| Compound | Symmetry | Case | Method | Remark | Surface energy [J m-2] |
|---|---|---|---|---|---|
| MgNi6Si4 | R-3m | (01-12) surface, no spin | r2SCAN | - | 1.41 |
| cubic HfO2 | Fm-3m | (110) surface | r2SCAN | perhaps lowered by a distortion | 1.38 |